{"compound": "TiCrGeC", "space_group": "P-3m1", "method": "r2SCAN", "unscreened Drude plasma energy [eV]": 3.33, "smallest eigenvalue of the unscreened plasma frequency tensor [eV]": 2.11, "lowest plasmon energy [eV]": 20.22, "solar-weighted absorptance of an optically thick sample [%]": 46, "visible light transmittance of a 10 nm film [%]": 22, "spectral width of the indefinite-permittivity range [eV]": 0.00}
{"compound": "Fe3RhO", "space_group": "Pm-3m", "method": "r2SCAN", "unscreened Drude plasma energy [eV]": 3.56, "lowest plasmon energy [eV]": 7.74, "solar-weighted absorptance of an optically thick sample [%]": 41, "visible light transmittance of a 10 nm film [%]": 20, "absorptive part ε2 of the interband dielectric function averaged from 800 to 2500 nm": 38}
{"compound": "LaRhGa5", "space_group": "P4/mmm", "method": "r2SCAN", "unscreened Drude plasma energy [eV]": 5.02, "smallest eigenvalue of the unscreened plasma frequency tensor [eV]": 4.19, "lowest plasmon energy [eV]": 13.71, "Q_LSP (−ε′/ε″) at 633 nm": 0.11, "solar-weighted absorptance of an optically thick sample [%]": 38, "visible light transmittance of a 10 nm film [%]": 19}
{"compound": "La2Rh2Sn", "space_group": "C2/c", "method": "r2SCAN", "unscreened Drude plasma energy [eV]": 2.53, "smallest eigenvalue of the unscreened plasma frequency tensor [eV]": 2.36, "lowest plasmon energy [eV]": 11.81, "solar-weighted absorptance of an optically thick sample [%]": 46, "visible light transmittance of a 10 nm film [%]": 24, "spectral width of the indefinite-permittivity range [eV]": 0.00}
{"compound": "ZrCuSi", "space_group": "P4/nmm", "method": "r2SCAN", "unscreened Drude plasma energy [eV]": 4.71, "smallest eigenvalue of the unscreened plasma frequency tensor [eV]": 4.51, "lowest plasmon energy [eV]": 17.86, "solar-weighted absorptance of an optically thick sample [%]": 49, "visible light transmittance of a 10 nm film [%]": 25, "spectral width of the indefinite-permittivity range [eV]": 0.00}
{"compound": "CaLaPt8B2", "space_group": "P6/mmm", "method": "r2SCAN", "unscreened Drude plasma energy [eV]": 3.86, "smallest eigenvalue of the unscreened plasma frequency tensor [eV]": 3.02, "lowest plasmon energy [eV]": 12.38, "Q_LSP (−ε′/ε″) at 633 nm": 0.14, "solar-weighted absorptance of an optically thick sample [%]": 40, "visible light transmittance of a 10 nm film [%]": 23}
{"compound": "Ag6AuGe", "space_group": "Amm2", "method": "r2SCAN", "unscreened Drude plasma energy [eV]": 5.60, "smallest eigenvalue of the unscreened plasma frequency tensor [eV]": 4.99, "Q_LSP (−ε′/ε″) at 633 nm": 1.2, "solar-weighted absorptance of an optically thick sample [%]": 23, "visible light transmittance of a 10 nm film [%]": 28, "spectral width of the indefinite-permittivity range [eV]": 0.00}
{"compound": "LiPb2Br6", "space_group": "Pnnm", "method": "r2SCAN+rVV10", "unscreened Drude plasma energy [eV]": 1.36, "smallest eigenvalue of the unscreened plasma frequency tensor [eV]": 1.07, "lowest plasmon energy [eV]": 0.74, "spectral width of the transmission window above the plasmon [eV]": 0.00, "solar-weighted absorptance of an optically thick sample [%]": 85, "visible light transmittance of a 10 nm film [%]": 84}